- (C2H6OS)(CH2Cl2) [P-1]: r2SCAN+rVV10 EFG tensor eigenvalue V_zz for O 16.5 ×10²¹ V/m², EFG asymmetry parameter η at the O site 0.26, O quadrupolar coupling constant C_Q (absolute value) 10.2 MHz, highest ν_NQR(O) 3.02 MHz, EFG tensor eigenvalue V_zz for S -19.9 ×10²¹ V/m², EFG asymmetry parameter η at the S site 0.27
- rhombohedral Zn3Rh4Si [R-3m]: r2SCAN meta-GGA EFG tensor eigenvalue V_zz for Si -1.38 ×10²¹ V/m², EFG asymmetry parameter η at the Si site 0.00